Simulation summary

r²SCAN predicts that an O atom (bonded to 2 Ga and 1 Zn; 2.63 Å from the defect) at an O vacancy holding one H (charge -1; as H on metal; the missing O was bonded to 2 Ga and 1 Zn; nearest metals Ga at 1.8 Å, Ga at 1.9 Å, Zn at 2.4 Å, Zn at 3.1 Å and Zn at 3.3 Å) in InGaZnO4 (amorphous, low density, 5.24 g/cm³) (remark: not checked against measurements; a learned potential made the glass; metals trap two of the electrons, and in HSE06 such forms are almost never as stable as charge +1; without the cell's charged background, about 0.2 eV higher per unit of positive charge; with the core hole its sign may differ) has an O 1s XPS binding energy shift (initial-state approximation) referenced to the mean of all O sites in the defect-free film of 0.36 eV and an O 1s binding energy shift in the initial-state approximation, relative to the same atom without the defect of 0.47 eV.